First-principles data

When an unsupported 8-cation-layer (011) slab cleaved from ferroelectric o-Hf0.5Zr0.5O2 (Pca21) (polar axis c, Hf and Zr in alternate planes, at -1.5% biaxial strain, with 1 × (OH⁻ added on the positive face and H⁺ added on the negative face) per 36 Å² cell) is calculated with r²SCAN+rVV10 (remark: not checked against measurements), the relative change in interlayer spacing from the bulk value for cation layers 1 and 2 (layer 1 at the positive face of the polarisation) is -20.8 %, the relative change in interlayer spacing from the bulk value for cation layers 2 and 3 (layer 1 at the positive face of the polarisation) is 9.4 %, the relative change in interlayer spacing from the bulk value for cation layers 3 and 4 (layer 1 at the positive face of the polarisation) is -2.7 %, the relative change in interlayer spacing from the bulk value for cation layers 4 and 5 (layer 1 at the positive face of the polarisation) is 2.1 %, the relative change in interlayer spacing from the bulk value for cation layers 5 and 6 (layer 1 at the positive face of the polarisation) is -1.9 % and the relative change in interlayer spacing from the bulk value for cation layers 6 and 7 (layer 1 at the positive face of the polarisation) is 3.9 %.

When an unsupported (-101) nanosheet comprising 8 cationic layers of m-ZrO2 (P21/c) (1 O adsorbed as peroxide per 35 Å² cell on each surface) is calculated with r²SCAN+rVV10 (remark: not checked against measurements), the (d_1,2 − d_bulk)/d_bulk for cation planes numbered from the face with higher E_vac is -7.0 %, the (d_2,3 − d_bulk)/d_bulk for cation planes numbered from the face with higher E_vac is 2.8 %, the (d_3,4 − d_bulk)/d_bulk for cation planes numbered from the face with higher E_vac is 0.8 %, the (d_4,5 − d_bulk)/d_bulk for cation planes numbered from the face with higher E_vac is -0.7 %, the (d_5,6 − d_bulk)/d_bulk for cation planes numbered from the face with higher E_vac is 1.0 % and the (d_6,7 − d_bulk)/d_bulk for cation planes numbered from the face with higher E_vac is -0.5 %.

When an unsupported (-101) nanosheet comprising 8 cationic layers of m-HfO2 (P21/c) (each surface carrying 3 added HCl per 35 Å²) is calculated with r²SCAN+rVV10 (remark: not checked against measurements), the surface relaxation of the metal-layer spacing d_1,2 compared with the bulk crystal (first layer outermost, mean of both surfaces) is -4.6 %, the surface relaxation of the metal-layer spacing d_2,3 compared with the bulk crystal (first layer outermost, mean of both surfaces) is 2.6 %, the surface relaxation of the metal-layer spacing d_3,4 compared with the bulk crystal (first layer outermost, mean of both surfaces) is 0.4 % and the surface relaxation of the metal-layer spacing d_4,5 compared with the bulk crystal (first layer outermost, mean of both surfaces) is 0.2 %.